{"formula": "elementary step NH₃* → NH₂* + H* over the silicon-terminated (021) facet of C49-phase TiSi₂ (axis convention a < c < b)", "xc": "harmonic transition-state theory on r2SCAN+rVV10//rev-vdW-DF2", "remark": "the same calculation in rev-vdW-DF2 missed its lab check on barriers", "log10 k_fwd (s⁻¹) at 200 °C": 8.6, "log10 k_fwd (s⁻¹) at 300 °C": 9.3, "log10 k_fwd (s⁻¹) at 400 °C": 9.8, "base-10 logarithm of the per-site reverse rate constant in s⁻¹ at 300 °C and unit coverages": -2.1, "log10 of the reactive uptake coefficient per gas-surface collision at T = 300 °C": -0.5}
{"formula": "gas-phase reaction Ti(NH2)(OMe)3 → Ti(NH2)(OMe)2 + OMe", "xc": "a collision-limit estimate on CCSD(T)//PBE0-D3(BJ)", "remark": "not checked against measurements", "maximum possible log10 k∞ at 200 °C, k∞ in s⁻¹": -25.5, "maximum possible log10 k∞ at 300 °C, k∞ in s⁻¹": -17.7, "maximum possible log10 k∞ at 400 °C, k∞ in s⁻¹": -12.3}
{"formula": "Zr4Al3", "sg": "P6/mmm", "case": "0.2 at.% excess Al", "xc": "RPBE + transition-state theory with r2SCAN vibrations", "remark": "the same calculation in r2SCAN missed its lab check on diffusion in compounds; leaves out a mechanism that could be faster; a lower path may exist", "activation energy for net-transport (non-tracer) diffusion of Al along the c axis at 300 °C [eV]": 4.15, "log10 of the mass-transport (non-tracer) diffusion coefficient of Al along the c axis in cm²/s at 100 °C": -56.4, "log10 of the mass-transport (non-tracer) diffusion coefficient of Al along the c axis in cm²/s at 300 °C": -36.8, "log10 of the mass-transport (non-tracer) diffusion coefficient of Al along the c axis in cm²/s at 400 °C": -31.4}
{"formula": "substitutional defect Bi_O in an unsupported BiOCl sheet one monolayer thick", "xc": "r2SCAN+rVV10", "remark": "a further charge may be stable", "preferred charge state when the Fermi level lies at the middle of the band gap [e]": 1}
{"formula": "Co", "sg": "P63/mmc", "case": "randomly placed interstitial H atoms, 6.2 per 100 lattice sites, begun with parallel moments, atoms at rest, averaged over directions", "xc": "r2SCAN + Kubo-Greenwood on PBEsol geometries", "remark": "not checked against measurements; the extrapolation to zero broadening is over 20% unsure; may be somewhat high, as the method gives the perfect crystal a resistivity too; functionals differ widely on it; this functional tends to overestimate metals' moments", "residual electrical resistivity of the up-spin subband alone (initial moments taken as spin up) [μΩ cm]": 25, "single-spin-channel residual resistivity ρ0 (spin antiparallel to the initial magnetisation) [μΩ cm]": 15}
{"formula": "indium zinc oxide (amorphous, 1 In per 3 Zn)", "case": "O atom (bonded to 2 In and 2 Zn; 2.95 Å from the defect) at interstitial H (charge -1; as a hydroxyl; nearest metals Zn at 2.2 Å, In at 2.4 Å, Zn at 2.5 Å, In at 2.6 Å and Zn at 2.6 Å)", "xc": "LAK on r2SCAN geometries", "remark": "such values missed their lab check; a learned potential made the glass; it may ionize in a larger cell; metals trap two of the electrons, and in HSE06 such forms are almost never as stable as charge +1; includes a lasting rearrangement of the glass", "NQCC C_Q for ¹⁷O [MHz]": 1.73}
{"formula": "AlNTi₂", "sg": "P6₃/mmc", "case": "interstitial Co (Coᵢ) diffusion", "xc": "RPBE on r2SCAN geometries", "remark": "not checked against measurements", "migration barrier within the (001) plane [eV]": 0.37, "upper-bound activation energy for migration in three dimensions [eV]": 4.94, "formation energy of the highest transition state for Co migration, referenced to bulk Co [eV]": 1.62}
{"formula": "gaseous SnFCl", "case": "name: chlorofluorotin", "xc": "ωB97M-V without VV10//ωB97X-D3(BJ)", "magnitude of the dipole moment [D]": 3.48}